amorphous SiO2 surface with an OH density of 4.1 nm⁻², reaction O-H* + Ge2H6 → O-GeH3* + GeH4, 1.45 nm² cell, gas at 10 Pa by transition-state theory on optB88-vdW//r2SCAN+rVV10 (remark: r2SCAN+rVV10 missed its lab check on sticking probabilities; one patch of a glass that a learned potential made; the slab has a lower form; with estimated vibrations) => log10(k/s⁻¹) from the adsorbed state at 250 °C -7.7